[r2SCAN meta-GGA] proustite (Ag3AsS3): EFG tensor eigenvalue Vzz for S = 12.7 ×10²¹ V/m², EFG asymmetry (S) = 0.04, absolute value of eQV_zz/h at the sulfur nucleus = 21.3 MHz, highest S NQR frequency = 10.7 MHz
[r2SCAN meta-GGA] EuCu9Sn4 in I4/mcm: site-projected magnetic moment of Eu = 6.88 Bohr magnetons
[r2SCAN meta-GGA] Y3MgAl2 in P-3m1: calculated band gap = 0.00 eV
[HSE06 hybrid DFT] Ba5GaRh2O11 in Pnma: calculated band gap = 1.08 eV
[r2SCAN+rVV10 shifted to the HSE06 gap] C4H6ClN3Zn in P21/c: lowest photon energy with direct absorption coefficient α_dir ≥ 1 μm⁻¹ = 6.27 eV, calculated absorption onset energy minus bandgap = 0.12 eV, lowest photon energy with direct absorption coefficient α_dir ≥ 10 μm⁻¹ = 6.52 eV, α_direct at λ = 589 nm = 0.00 per μm, ideal solar cell efficiency for a 0.5 μm thick absorber with direct absorption only = 0.0 %
[r2SCAN meta-GGA] RhPdCuIn in F-43m: ratio of absorption cross-section to particle volume for a small sphere suspended in water at wavelengths of 400 to 700 nm = 19 μm²/μm³, ratio of absorption cross-section to particle volume for a small sphere suspended in water at wavelengths of 700 to 1350 nm = 5.7 μm²/μm³
[r2SCAN+rVV10] Ce2SBr2 in R-3m: magnetic moment = 0.00 μ_B/atom
[r2SCAN meta-GGA] Zr2NiAl in P21/m: interband ε2 at 0.5 eV = 71, interband ε2 at 0.75 eV = 50, interband ε2 at 1 eV = 36, interband ε2 at 1.25 eV = 30, interband ε2 at 1.5 eV = 24, interband ε2 at 2 eV = 21
[HSE06 hybrid DFT] La2BiInO7 in Imma: calculated minimum direct band gap = 2.16 eV, calculated band-gap energy (incl. SOC) = 2.19 eV, calculated spin-orbit-corrected direct band-gap energy = 2.19 eV
[r2SCAN meta-GGA] Ag6(AsF6)F6 in R-3: single-crystal elastic constant C11 = 57.1 GPa, single-crystal elastic constant C12 = 49.7 GPa, single-crystal elastic constant C13 = 35.1 GPa, single-crystal elastic constant C33 = 48.8 GPa, single-crystal elastic constant C44 = 0.0 GPa, single-crystal elastic constant C14 = 0.4 GPa
[r2SCAN meta-GGA] Ca4Bi6O13 in Amm2: Bi 6s orbital occupancy per atom = 1.6, Bi 6s-band center vs. VBM (occupied states) = -8.27 eV, Bi 6p orbital occupancy per atom = 1.5, Bi 6p-band center vs. VBM (occupied states) = -3.40 eV, O 2p orbital occupancy per atom = 5.1, O 2p-band center vs. VBM (occupied states) = -2.23 eV
[r2SCAN meta-GGA] LaHS in P63/mmc: La 5d orbital occupancy per atom = 1.8, La 4f orbital occupancy per atom = 0.2, La 4f-band center vs. VBM (occupied states) = -0.83 eV, H 1s orbital occupancy per atom = 1.1, H 1s-band center vs. VBM (occupied states) = -1.42 eV, S 3p orbital occupancy per atom = 4.7
[r2SCAN+U+rVV10] TlCu2OsCl8 in P-1: EFG tensor eigenvalue Vzz for Tl = -9.87 ×10²¹ V/m², EFG asymmetry (Tl) = 0.32, EFG tensor eigenvalue Vzz for Cu = -3.20 ×10²¹ V/m², EFG asymmetry (Cu) = 0.42, absolute value of eQV_zz/h at the copper nucleus = 17.0 MHz, highest Cu NQR frequency = 8.76 MHz
[r2SCAN+U] CuTi2O2(PO4)2 in P21/c: absolute value of eQV_zz/h at the titanium nucleus = 22.2 MHz, highest Ti NQR frequency = 4.39 MHz, EFG tensor eigenvalue Vzz for P = -0.58 ×10²¹ V/m², EFG asymmetry (P) = 0.41
[r2SCAN meta-GGA] YBi2O4Se in P4/mmm: magnitude of the spin contribution to the selenium magnetic moment in the presence of SOC = 0.69 Bohr magnetons
[r2SCAN+rVV10] Fe2TaS3 in P21/m: resistivity × MFP, worst axis = 333 ×10⁻¹⁶ Ω m², spin polarization of the current = -34 %
[r2SCAN+rVV10] Y3Se2 in R-3m: density of states at the Fermi level = 0.49 per eV per atom
[r2SCAN+rVV10] In5I5Br in C2/m: density of states at the Fermi level = 0.26 per eV per atom
[r2SCAN+rVV10] C10H10AgClN4O4S in P21212: dNN(C–H) = 1.08 Å, dNN(C–N) = 1.33 Å, dNN(O–Cl) = 1.45 Å, dNN(C–S) = 1.81 Å, dNN(Ag–N) = 2.29 Å
[r2SCAN meta-GGA] LaZr2Rh2 in I4/mmm: density of states at the Fermi level = 0.65 per eV per atom
[r2SCAN+rVV10] SbSeI in Pnma: average Bader volume of Sb = 24.4 Å3, average Bader volume of Se = 29.5 Å3, average Bader volume of I = 42.2 Å3
[r2SCAN meta-GGA] VIrAl2 in Fm-3m: interband ε2 at 0.5 eV = 18, interband ε2 at 0.75 eV = 9.6, interband ε2 at 1 eV = 13, interband ε2 at 1.25 eV = 12, interband ε2 at 1.5 eV = 8.9, interband ε2 at 2 eV = 6.3
[r2SCAN meta-GGA] BaMg2Ga in Cmcm: modulus of rigidity = 21.2 GPa, Young's modulus E = 51.3 GPa, Poisson's ratio ν = 0.21, theoretical density = 3.62 g/cm3, B = 28.8 GPa, universal anisotropy index A^U = 0.58
[r2SCAN meta-GGA] ZnAl in R-3m: single-crystal elastic constant C11 = 126 GPa, single-crystal elastic constant C12 = 63.9 GPa, single-crystal elastic constant C13 = 75.4 GPa, single-crystal elastic constant C33 = 132 GPa, single-crystal elastic constant C44 = 40.1 GPa, single-crystal elastic constant C14 = -19.5 GPa
[r2SCAN meta-GGA] NiRhIn2 in P4/mmm: resistivity × MFP, worst axis = 16.9 ×10⁻¹⁶ Ω m²
[r2SCAN meta-GGA] Mg2Ir in I4/mmm: hyperbolic bandwidth = 0.00 eV, average interband ε₂ between 800 and 2500 nm = 14
[r2SCAN meta-GGA] EuZn13 in Fm-3c: real part of the dielectric constant at a wavelength of 633 nm = -5.0, imaginary permittivity ε″ at 633 nm = 42
[HSE06 hybrid DFT] Cs2PaI2Br4 in C2/m: calculated band gap = 3.24 eV
[r2SCAN meta-GGA] Zr4SnC2P in P-6m2: resistivity × MFP, worst axis = 72.7 ×10⁻¹⁶ Ω m²
[r2SCAN meta-GGA] SrLaGa3 in Cmcm: modulus of rigidity = 36.3 GPa, Young's modulus E = 86.9 GPa, Poisson's ratio ν = 0.20, theoretical density = 5.42 g/cm3, B = 46.7 GPa, universal anisotropy index A^U = 0.24
[r2SCAN meta-GGA] Ti2CuSb3 in P-4m2: resistivity × MFP, worst axis = 49.5 ×10⁻¹⁶ Ω m², spin polarization of the current = -4 %
[r2SCAN meta-GGA] CaYRhAg in P4mm: dNN(Y–Rh) = 2.87 Å, dNN(Ca–Rh) = 3.09 Å, dNN(Y–Ag) = 3.13 Å